Calculated properties

| Compound | Case | Method | Remark | Formation energy (against Ru(s), CH4(g), H2O(g) and H2(g)) [eV] | Change in adsorption energy from the clean surface (positive if weaker) [eV] |
|---|---|---|---|---|---|
| Ru(CO)3 adsorbed on Ru(0001) precovered with 7.9 O per nm² | 1.02 nm² cell | r²SCAN+rVV10//rev-vdW-DF2 | the same calculation in rev-vdW-DF2 missed its lab check on clean surfaces | 5.67 | 1.61 |